Sn₃S₂Se₄ (R3, No. 146), at 0.5 GPa | GLLB-SC | calculated energy gap 1.2 eV
InGaNSb (R3m, No. 160), -1% biaxial strain in the (0001) plane | DFT (PBE) (remark: doubtful) | Fermi velocity averaged over the Fermi surface 4.311 10⁵ m/s | energy relative to the unstrained structure 2.080 meV per atom